PET-OMat-S (machine-learned potential) run on GaRu3C in Pm-3m, on the lattice of ZrRu3C finished: modulus of rigidity (Hill average) = 110.3 GPa, Young's modulus (Voigt–Reuss–Hill average) = 277.9 GPa, c11 = 395.0 GPa, c12 = 91.11 GPa, c44 = 88.87 GPa, Poisson's ratio (Hill) = 0.259
PET-OMat-S+D3(BJ) (machine-learned potential) run on HScO₂ in Pmn2₁, #31 finished: volume per atom = 9.5 Å3/atom
HSE06@PBE run on alpha-germanium(IV) nitride, biaxially strained by +1% in the (0001) plane finished: calculated energy band gap = 3.73 eV
GFN1-xTB (tight binding) run on Ge₅C₃ in P3m1, #156, at a pressure of 4 GPa finished: volume per atom = 15.8 Å3/atom
PBE+D3(BJ) run on TaPt₃Se₈ (tantalum platinum selenide) in P2/m, #10 finished: unit-cell parameter a = 5.413 Å, length of lattice vector b = 3.691 Å, lattice parameter c = 12.67 Å, volumetric mass density = 9.174 g/cm^3, mean nearest-neighbour (NN) spacing = 2.536 Å, lattice angle β of the conventional cell = 90.52 deg
SCAN run on TaVSe5 in I4mm, at 4 GPa finished: near-Fermi-level density of states (DOS, window half-width ≈ 0.2 eV) = 0.569 states/eV per atom
DFT (PBE) run on HgCd₃STe₃ in Pmm2, #25, at the lattice parameters of Zn₃HgSTe₃ finished: calculated smallest valence-to-conduction band gap at the same k-point = 0.421 eV
r2SCAN meta-GGA run on La₂SiGeO₇ in Cm, #8 finished: calculated energy band gap = 4.89 eV